DFT results

Within vdW-DF-cx, an As-on-Ni substitution (AsNi) in Ni3Si (Pm-3m) (1 out of 24) (remark: doubtful: it includes the strain energy of another functional's geometry) is found to have a substitutional energy of 2.05 eV.

Sn substituting for Mg in MgO (Fm-3m) (1 in 16) was studied in DFT-HSE06 (remark: doubtful: it includes the strain energy of another functional's geometry), where its substitutional energy equals 6.99 eV.

Within DFT-r2SCAN, Bi substituting for As in chalcopyrite ZnGeAs2 (I-42d) (1 in 16) is found to have a substitutional energy of 1.12 eV.

A S-on-I substitution (SI) (site 1 of 2) in RbKPb2I6 (R3) (1 out of 18) was studied in DFT-r2SCAN, where its substitutional energy equals 2.03 eV.